Task: estimate the PBE result for AlGa7Sb2PAs5 (Pm) (remark: doubtful: it includes the strain energy of another functional's geometry).
Answer: energy relative to the composition-weighted average of Ga7AlP3As5 and Ga7AlSb3As5 in their Pm forms 11.74 meV/atom